| formula | symmetry | case | method | remark | result |
|---|---|---|---|---|---|
| vacuum-separated HfO₂ (100) slab containing 8 cation planes and constructed from the tetragonal structure (space group P42/nmc) | - | top and bottom surfaces each with 1 H₂O added per 37 Å², Miller indices of the 3.6 × 3.6 × 5.2 Å cell | r²SCAN on r²SCAN+rVV10 geometries | the same calculation in r2SCAN+rVV10 missed its lab check; it may have no barrier to the lower form; rough, as the bare film leaves this phase; only metastable | energy of adsorption on the initially bare film, per H₂O (negative when energetically favoured) -1.421 eV |
| gas-phase dissociative ionization e⁻ + Mo(NtBu)Me → MoMe⁺ + NtBu + 2 e⁻ | - | - | B2GP-PLYP-D3(BJ)//ωB97X-D3(BJ) | not checked against measurements | thermodynamic threshold energy at 0 K 11.70 eV |
| monoclinic ZrO₂ (P21/c) (1̄01) surface | - | with water at a chemical potential of -1.0 eV from a free molecule's energy at 0 K, lowest termination found | r²SCAN+rVV10 | not checked against measurements | water coverage 8.5 H2O per nm² |
| hexagonal La2O3 | P-3m1 | interstitial Si | DFT (r2SCAN) | - | nearest-neighbor Si-O distance (charge state +4) 1.62 Å; nearest-neighbor Si-O distance (charge state +2) 1.70 Å; nearest-neighbor Si-O distance (charge state 0) 1.76 Å |
| La₃Pd₄Ge₄ | Immm | relaxed using the r2SCAN functional, a the shortest axis and c the longest | DFT (r2SCAN) | - | v_F (Fermi-surface average) 4.21 ×10⁵ m/s |
| first transition state in the aqueous cleavage of the Si-C bond of Si(OSiH3)2(OH)-CH3 (a cluster model of a low-k organosilicate) by HF | - | 3 further explicit waters, etchant at 1 mol/L, associative path; at this point: Si-F forms and 2 H transfers | ωB97M-V/SMD//B3LYP-D4 | - | bond order (Wiberg) of the Si–C linkage to the departing fragment 0.79; IAO charge on the central Si atom 1.79 e; leaving C atom charge (IAO) -0.92 e; bond order (Wiberg) of the nascent Si–F bond 0.30 |
| dissociation of adsorbed H₂ into 2 adsorbed H atoms on Rh(111) at an I precoverage of 6.0 nm⁻² | - | slab cell with a surface area of 1.01 nm² | harmonic transition-state theory on optB88-vdW//rev-vdW-DF2 | the same calculation in rev-vdW-DF2 missed its lab check on clean surfaces' barriers | log10 of the forward rate coefficient in s⁻¹ at 200 °C 12.6; log10 of the forward rate coefficient in s⁻¹ at 300 °C 12.6; log10 of the forward rate coefficient in s⁻¹ at 400 °C 12.6; 300 °C reverse rate constant per site at unit coverages, log10(k/s⁻¹) 11.1; log10 of the reactive sticking coefficient at 300 °C, neglecting site blocking by the layer -0.2 |
| reaction of H₂SO₄ with In(OH)₂(H₂O)–AsH₂ (model compound for InAs) that cleaves the In–As linkage in aqueous solution | - | reactants plus 3 explicit H2O, preformed etchant complex conc. 1 M, incoming group attaches to the metal first | ωB97M-V/C-PCM//B3LYP-D4 | this method missed its lab check; includes the metal's uptake of water; the metal may hold too few waters | ΔG of the product complex vs. separated reactants (25 °C) -39.4 kJ/mol |
| gaseous GeH2(AsH3) | - | name: (arsine)dihydridogermanium | ωB97M-V without VV10//ωB97X-D3(BJ) | not checked against measurements | average static electronic dipole polarizability 11.4 Å3 |
| H-passivated GaN(0001̄), except at the reaction site | - | reaction CH3* → CH3(g) (desorption of a radical) at a surface N atom, θ(H) = 3/4, H adsorbed on a neighbouring N atom, in-plane cell area 1.05 nm² | RPBE//r²SCAN+rVV10 | not checked against measurements | desorption energy, ΔE_des 3.25 eV |
| amorphous In-Zn oxide (In:Zn = 1:2) | - | O atom (bonded to 3 In and 2 Zn; to 2 In and 2 Zn without the defect; 3.06 Å from the defect) at an O vacancy (charge 0; the missing O was bonded to 2 In and 3 Zn; nearest metals Zn at 2.0 Å, In at 2.0 Å, Zn at 2.1 Å, In at 2.2 Å and Zn at 2.5 Å) | LAK on r²SCAN geometries | such values missed their lab check; a learned potential made the glass; it may ionize in a larger cell | ¹⁷O quadrupolar coupling constant C_Q 2.09 MHz |
| amorphous In-Ga-Zn oxide (In:Ga:Zn = 1:3:2) | - | O atom (bonded to 2 Ga and 2 Zn at 1.87 to 2.08 Å), defect-free, quenched sample 3 | HSE06 on r²SCAN geometries | such values missed their lab check; a learned potential made the glass; the sign means little, as η is near 1 | ¹⁷O quadrupolar coupling constant C_Q 2.45 MHz |
| solid Ga(C4H11N)(Me)Cl2 (C4H11N has SMILES CC(C)(C)N) | - | molecular crystal, space group P212121, 4 formula units per primitive cell, hypothetical packing copied from the Al analogue | rev-vdW-DF2 | this method missed its lab check on differences between like compounds | ΔE_ZPE (gas minus crystal) -3.9 kJ/mol |
| an adlayer of atomic H on Al/Rh-terminated RhAl(110) | - | 1.01 nm² cell | RPBE//rev-vdW-DF2 | not checked against measurements | E_form per adsorbate (mean, 1.0 nm⁻², H₂(g) reference) -0.37 eV; E_form per adsorbate (mean, 4.0 nm⁻², H₂(g) reference) -0.32 eV; E_form per adsorbate (mean, 5.9 nm⁻², H₂(g) reference) -0.32 eV; E_form per adsorbate (mean, 7.9 nm⁻², H₂(g) reference) -0.30 eV; E_form per adsorbate (mean, 11.9 nm⁻², H₂(g) reference) -0.19 eV; E_form per adsorbate (mean, 13.8 nm⁻², H₂(g) reference) -0.16 eV |
| atomic F adsorbed on Ge(110), with one H on each top Ge atom | - | surface coverage 0.74 /nm² | r²SCAN+rVV10 | at best metastable, as a reacted form is lower in r2SCAN+rVV10; a bond of the surface opens | shortest F(adsorbate)-Ge(surface) bond length 1.77 Å |
| glassy InGaZnO₄ | - | In atom (bonded to 6 O; 3.52 Å from the defect) at an O vacancy (charge +2; the missing O was bonded to 3 In and 1 Zn; nearest metals In at 2.2 Å, Zn at 2.3 Å, In at 2.4 Å, In at 2.6 Å and Ga at 3.1 Å) | DFT (r2SCAN) | such values missed their lab check, which had only other elements; a learned potential made the glass | nuclear quadrupole interaction constant C_Q(¹¹⁵In) -162 MHz; η_Q 0.31 |
| Sc₅Sn₃ | P6₃/mcm | geometry optimized at the r²SCAN level | LAK + Boltzmann transport with a constant mean free path | the same calculation in r2SCAN missed its lab check; a component's sign depends on the scattering that is assumed | ordinary Hall coefficient for B ∥ a and ω_cτ ≪ 1 at 295 K (R_H < 0 for electrons) -4.64 ×10⁻¹⁰ m³/C; ordinary Hall coefficient R_0 in the low-field limit (T = 295 K, H ∥ c, negative for electrons) -7.71 ×10⁻¹⁰ m³/C; 295 K ordinary Hall coeff. (low field, avg. over directions, − for electrons, + for holes) -5.66 ×10⁻¹⁰ m³/C |
| amorphous Si₃N₄ surface with 4.3 NH₂ and 4.3 NH groups per nm² | - | C atom (bonded to 3 H and O; one of 4 alike) of intact adsorbed Hf(OMe)4, at a coverage of 0.86/nm² | PBEsol ΔSCF on r²SCAN+rVV10 geometries | its lab check passed, but had no case like this; one small patch, and a learned potential made the glass; the surface is metastable, as it has a lower form | binding energy E_b of the carbon 1s level with respect to the vacuum level of the surface without adsorbates (calibrated to one measured line) 290.45 eV |
| single Pd atom on Se-deficient freestanding monolayer 1T-PtSe₂, one Se atom removed from the top surface | - | - | HSE06+rVV10 on r²SCAN+rVV10 geometries | the same calculation in r2SCAN+rVV10 missed its lab check | E_bind at the most favourable binding site, free-atom reference, positive when bound 4.32 eV; transition-state energy relative to the isolated atom, for passage through the sheet -1.12 eV; ΔE_min (ref. adatom on pristine sheet) -2.12 eV; energy relative to an adatom on the pristine sheet at the transition state for passing through 1.09 eV |
| silicon | Fd3̄m | interstitial C at the 90° Shockley partial, Burgers vector 1/6⟨112⟩, line along ⟨110⟩, glide plane (111), core structure: glide set, with the single-period reconstruction, one defect per 15.4 Å of line | HSE06 on r²SCAN geometries | the same calculation in r2SCAN missed its lab check | dislocation binding energy of the defect with charge 0, positive if attractive 2.12 eV; dislocation binding energy of the defect with charge -1, positive if attractive 2.41 eV |
| ordered Sc₀.₁₂₅Al₀.₈₇₅N | Cm | P in an interstitial position, chemically ordered alloy, growth conditions giving the lowest formation energy, Δμ(P) = -0.12 eV with respect to elemental P | r²SCAN with HSE06 band edges | a lower state may be missing; the guest may have taken a host atom's site; the host itself is unstable; the chemical potentials are unsure; not checked against measurements | formation energy at the VBM for charge state -3 19.68 eV |
| O at an interstitial site in amorphous In-Ga-Zn oxide (In:Ga:Zn = 1:4:1 at. ratio) | - | peroxide site, distances for charge 0: r(In–O_a) = 2.19, 2.19 Å, r(Ga–O_b) = 1.87 Å, r(In–O_b) = 2.27 Å, E_C − E_F = 0, ref. ½O₂ | DFT (r2SCAN) | a learned potential made the glass; not checked against measurements, and a related check on crystals missed; one site in one model; includes a lasting rearrangement of the glass | formation energy in charge state -2 -2.14 eV |
| breakdown of CHNC already adsorbed on ruthenium (0001) into CH* and CN* | - | - | r²SCAN+rVV10//rev-vdW-DF2 | not checked against measurements | reaction energy for separately adsorbed reactants and products -1.05 eV |
| reaction of HCl with Y(OH)₂(H₂O)–OY(OH)₂(H₂O) (model compound for Y₂O₃) that cleaves the Y–O linkage in aqueous solution | - | reactants plus 3 explicit H2O, preformed etchant complex conc. 1 M, incoming group attaches to the metal first | PBE0-D3(BJ)/SMD//B3LYP-D4 | this method missed its lab check; the metal has fewer neighbors than in many solids, so may react far more easily than its film; the metal may hold too few waters; ωB97M-V's barriers on metals are below measured ones; forms with a further bridge, which can be much lower, were left out | Gibbs free energy of activation ΔG‡ at 25 °C for the greatest climb from the reactants or any previously reached minimum 47.6 kJ/mol; log10 of the per-bond transition state theory rate in s⁻¹ at 25 °C with 1 M preformed etchant complex 4.5 |